Calculated properties

Formula; Space group; Case; Theory; Remark; Net moment [μB per atom]; observed
Co5 W1; #65; -; PBEsol; -; 0.62; -
copper metasilicate; #51; (001) in-plane biaxial strain of -0.8%; AM05+SOC; not the ground state; 0.20; -
Co1 Ni1; #166; P = 9 GPa; BLYP+SOC; -; 1.09; Co0.5Ni0.5 (alloy, fcc, Fm-3m) at ambient pressure: saturation moment per atom = 1.173 μB (298 K)
As2 Ce1 K3 S8; #14; -; HSE06; -; 0.07; -
Mo1 Re1 S4; #187; P = 1 GPa; SCAN; -; 0.12; -
Cr4 N3 Si1; #194; at the lattice parameters of Cr4AlN3; HSE06; -; 1.44; -
Co1 F6 Rb2; #225; -3.6% [001] uniaxial strain, lateral dimensions fixed; r2SCAN+rVV10; -; 0.56; -
Cs3 H6 Re1; #225; -; PBEsol; -; 0.20; -
FeSi; P21/c; +1.6% uniaxial strain along [100], other dimensions held; vdW-DF2; -; 0.43; unstrained FeSi (phase not stated): saturation moment per atom = 0.1 μB (5 K, disordered alloy, per Fe atom, magnetisation measurements)
Hf2Re3Fe; R-3m; -; r2SCAN; -; 0.50; -
Co3 Nb3 Pt2; #25; -; PBEsol; -; 0.37; -
Sr2CaRuO6; I4/m; -; LDA; -; 0.17; -